FeIr3Zn2 (space group Cmmm, #65), neutral Zn antisite on the Fe site (ZnFe), supercell size: 36 atoms, reference: pure elements by PBEsol → formation energy -0.19 eV
IrPtGe2(010) slab (space group P2_1/m, #11), 5.5 Å thick film by HISS (remark: doubtful: it includes the strain energy of another functional's geometry) → surface energy σ 1.82 J m⁻²
SrCaPd2P2 (space group Pmm2, #25) by HSE06 (remark: doubtful: the cell and its end members may not have kept one structure) → mixing enthalpy with respect to Pmc21 CaPdP and Pmc21 SrPdP 31.9 meV/atom
Zr4V2C3N3 (space group P3m1), Mo substituting for V (next to 6 N), 1 in 6 by optB86b-vdW → N(E) within ~0.4 eV of E_F 0.399 states/eV per atom, spin polarization around the Fermi energy 25.65 %, total spin magnetic moment of the cell 2.592 μB, largest local spin magnetic moment μ_spin 1.351 μB